First-principles data

Task: estimate the DD-r2SCAN result for interstitial Mo in monoclinic HfO2 (P21/c) (net spin 1 μB at charge +3 and 2 μB at charge +2, in a metastable form at charge +2).
Answer: configuration-coordinate difference ΔQ between the q = +3 and q = +2 equilibrium geometries 4.97 amu^½ Å and peak atomic displacement for the +3/+2 charge-state pair 0.33 angstrom